Simulation summary

1. Ti3NbRu4 (space group P4/mmm), (110) surface, 10.8 Å film: GAM WF 4.28 eV
2. HfMo23Ge8 (space group I-4m2): MS-PBEl density of states N(E) averaged over approximately E_F ± 0.4 eV 0.483 states/eV per atom
3. Al16Ir7Ti6 (space group Fm-3m, No. 225), substitutional zinc impurity at the aluminum site (Zn_{Al}) (13-fold site), 1/16 substitution: r2SCAN (remark: doubtful) density of states N(E) averaged over approximately E_F ± 0.4 eV 0.571 states/eV per atom
4. GaCuOS (space group P21/c, No. 14), (001) slab, 5.9-Å-thick slab: r2SCAN E_vac − E_CBM 3.54 eV
5. ScAl2N3 (space group P-6m2), Co substituting for Al (site 1 of 3), 1 in 12: r2SCAN calculated maximum gap around the Fermi energy 1.359 eV, calculated E_gap (HOMO-LUMO) 1.359 eV
6. CsO3Br (space group R3m), (11-20) surface, 6.4 Å film: r2SCAN ionization potential (IP) 6.75 eV
7. Sr3Mg4Au4 (space group Immm), neutral Mg-on-Au antisite (8-fold site), 33-atom cell, from the pure elements: PBEsol E_f 1.75 eV
8. IrCa2Sr (space group Cmcm, No. 63), (001) slab, 18.4-Å-thick slab: r²SCAN+SOC density of states N(E) averaged over approximately E_F ± 0.2 eV 0.494 states/eV per atom
9. Mg5Ag2Zn (space group Pbam), neutral Ag vacancy, 32-atom cell: r²SCAN-L density of states N(E) averaged over approximately E_F ± 0.4 eV 0.302 states/eV per atom
10. Mg2Cd3S5 (space group R-3m), (11-20) surface, 7.5 Å film: PBEsol calculated band gap 0.72 eV
11. CuCaAs (space group P-6m2, No. 187), neutral interstitial oxygen atom (O_{i}), 24-atom simulation cell, with respect to the elemental phases: HSE06 (remark: doubtful: it includes the strain energy of another functional's geometry) E_f -2.23 eV
12. Pd5Fe4 (space group I4/mmm, No. 139): GAM magnetization M 1.52 μ_B/atom
13. ordered Sn0.5Ge0.25Si0.25 (space group I212121, No. 24), substitutional antimony impurity at the tin site (Sb_{Sn}) (next to 2 Ge and 2 Sn), 1/16 substitution: LDA (remark: doubtful) substitutional energy 0.40 eV
14. ScZr4N5, (110) film, about 10 Å thick ({210} on the underlying cubic axes), with C for the outermost N: HSE06 calculated band gap 0.00 eV
15. Cu2Ag (space group P-3m1, No. 164), (11-20) slab, 6.7-Å-thick slab: HSE06 (remark: doubtful: it includes the strain energy of another functional's geometry) surface energy 1.08 J m⁻²
16. Sc2ZrGa9 (space group P4/mmm), neutral Zr-on-Sc antisite, 24-atom cell: PBEsol (remark: doubtful) density of states N(E) averaged over approximately E_F ± 0.4 eV 0.386 states/eV per atom
17. Sc2AgSi2 (space group P4/mbm), neutral Sc-on-Ag antisite, 30-atom cell: r2SCAN average displacement of first-nearest-neighbor atoms away from the defect site -0.005 angstrom, largest displacement magnitude among host-lattice atoms 0.166 angstrom
18. Ga6AlP6As (space group R3m), In substituting for Ga (site 3 of 6), 1 in 18: HSE06 (remark: doubtful: it includes the strain energy of another functional's geometry) substitutional energy 0.46 eV
19. B3P2As (space group P3m1, No. 156), (11-20) slab, 4.9-Å-thick slab: r2SCAN surface energy 1.90 J m⁻²
20. InZnAg2 (space group I4/mmm, No. 139), (100) slab, 6.2-Å-thick slab: LDA WF 4.54 eV
21. Pt9Sc2Y (space group P4/mmm, No. 123), neutral platinum vacancy (V_{Pt}) (site 3 of 4), simulation box of 24 atoms: TM density of states N(E) averaged over approximately E_F ± 0.4 eV 0.655 states/eV per atom
22. HgCdSeTe (space group P3m1, No. 156), neutral interstitial copper atom (Cu_{i}), 48-atom simulation cell, with respect to the elemental phases: PET-OMat-S (machine-learned potential) E_f 0.78 eV
23. Ga5Co2Ba (space group Immm, No. 71): PET-OMat-S (machine-learned potential) bulk elastic modulus 50 GPa
24. TiVO4 (space group P21/m), (010) surface, 7.3 Å film: PBEsol ionization potential (IP) 5.19 eV
25. K3H2GeNO3 (space group P-1), In substituting for Ge, 1 in 4: mBEEF total spin moment per cell 1 μB, largest local magnetic moment (spin contribution) 0.462 μB
26. MgOsO4 (space group Cmmm), (010) surface, 9.7 Å film: PBEsol surface energy 0.72 J m⁻²
27. lithium metathiogermanate (Li2GeS3) (space group Imm2, No. 44): r2SCAN calculated band gap 1.67 eV
28. GaHf2N (space group P63/mmc, No. 194), (10-10) slab, 13.8-Å-thick slab: PBEsol density of states N(E) averaged over approximately E_F ± 0.2 eV 0.503 states/eV per atom
29. RbCl3 (space group P-1, No. 2), substitutional selenium impurity at the chlorine site (Se_{Cl}) (site 2 of 3), 1/18 substitution: PBE0-1/3 calculated maximum gap around the Fermi energy 3.222 eV, calculated E_gap (HOMO-LUMO) 3.222 eV, total spin moment per cell 1 μB, largest local magnetic moment (spin contribution) 0.491 μB
30. CrTi2NbN4 (space group P2/m), Hf substituting for Nb, 1 in 4: PBEsol density of states N(E) averaged over approximately E_F ± 0.4 eV 0.551 states/eV per atom, spin polarization near E_F 8.70 %, total spin moment per cell 5.234 μB, largest local magnetic moment (spin contribution) 1.512 μB
31. HfYP2 (space group R-3m, No. 166), (11-20) slab, 3.8-Å-thick slab: r²SCAN+SOC surface energy 1.42 J m⁻²
32. MgHfNiZn (space group F-43m): PBEsol density of states N(E) averaged over approximately E_F ± 0.4 eV 0.524 states/eV per atom